First-principles data

Task: estimate the the Bethe-Salpeter equation (on r2SCAN's bands) result for strontium lanthanum gallate [I4mm].
Answer: Eb^BSE (lowest singlet exciton) 0.516 eV, splitting between the lowest singlet and the lowest bright exciton 0.000 meV, total oscillator strength of the lowest bright exciton 0.55 per nm³, oscillator strength of the first bright exciton along its strongest polarization direction 0.8 per nm³ and E(S1) − E(T1) 45.5 meV

Q: What does the Bethe-Salpeter equation (on r2SCAN's bands) give for ZrNI [R-3m] (gap: HSE06)?
A: The Eb^BSE (lowest singlet exciton) is 0.281 eV, the splitting between the lowest singlet and the lowest bright exciton is 202 meV, the total oscillator strength of the lowest bright exciton is 0.79 per nm³ and the oscillator strength of the first bright exciton along its strongest polarization direction is 1.2 per nm³.

Task: estimate the the Bethe-Salpeter equation (on r2SCAN's bands) result for Li2SiS3 [Cmc21] (gap: HSE06).
Answer: Eb^BSE (lowest singlet exciton) 0.771 eV and E(S1) − E(T1) 207.0 meV

Q: What does the Bethe-Salpeter equation (on r2SCAN's bands) give for ScAlO3 perovskite [Pnma] (gap: HSE06)?
A: The Eb^BSE (lowest singlet exciton) is 0.888 eV, the splitting between the lowest singlet and the lowest bright exciton is 120 meV, the splitting between the lowest singlet and the first non-dark singlet is 120 meV, the total oscillator strength of the lowest bright exciton is 0.41 per nm³, the oscillator strength of the first bright exciton along its strongest polarization direction is 1.2 per nm³ and the E(S1) − E(T1) is 70.9 meV.

Task: estimate the the Bethe-Salpeter equation (on r2SCAN's bands) result for vacancy-ordered double perovskite cesium tellurium chloride (gap: HSE06).
Answer: Eb^BSE (lowest singlet exciton) 0.845 eV, splitting between the lowest singlet and the lowest bright exciton 0.000 meV, total oscillator strength of the lowest bright exciton 1.40 per nm³, oscillator strength of the first bright exciton along its strongest polarization direction 1.4 per nm³ and E(S1) − E(T1) 1052.9 meV

Q: What does the Bethe-Salpeter equation (on r2SCAN's bands) give for barium metavanadate [P-31m] (gap: HSE06)?
A: The Eb^BSE (lowest singlet exciton) is 0.561 eV, the splitting between the lowest singlet and the lowest bright exciton is 0.000 meV, the total oscillator strength of the lowest bright exciton is 0.50 per nm³, the oscillator strength of the first bright exciton along its strongest polarization direction is 0.7 per nm³ and the E(S1) − E(T1) is 42.9 meV.

Task: estimate the the Bethe-Salpeter equation (on r2SCAN's bands) result for rubidium zirconate [Cmcm] (gap: HSE06).
Answer: Eb^BSE (lowest singlet exciton) 1.023 eV, splitting between the lowest singlet and the lowest bright exciton 0.000 meV, total oscillator strength of the lowest bright exciton 0.40 per nm³, oscillator strength of the first bright exciton along its strongest polarization direction 1.2 per nm³ and E(S1) − E(T1) 119.8 meV